Computed values

wurtzite Al0.75Sc0.25N with Hf on 8.33% of the cation sites and C on 8.33% of the anion sites (stress-free, one quasi-random Al32Sc12Hf4C4N44 cell, single domain) was studied in DFT-PBEsol (remark: not checked against measurements), where its elastic tensor component C$_{11}$ equals 293 GPa, its elastic tensor component C$_{12}$ equals 155 GPa, its elastic tensor component C$_{13}$ equals 130 GPa, its elastic tensor component C$_{33}$ equals 202 GPa and its elastic tensor component C$_{44}$ equals 102 GPa.